Calculated properties

(101)-oriented alpha-cristobalite SiO2 with 4.9 Q3 Si-OH surface sites per nm², band of the antisymmetric In-C stretch of CH3 bonded to In (one mode per cell) at the reacting site after the step Hf-O-H* + InMe3 → Hf-O-InMe2* + CH4 (earlier: HfCl4 binds at O-H and loses Cl as HCl, then H2O replaces the grafted group's Cl with OH, releasing HCl (three times)), A_cell = 1.6 nm²; DFT-PBEsol (remark: the product may have lower forms); ⟨d⟩ of the stretching bonds 2.129 angstrom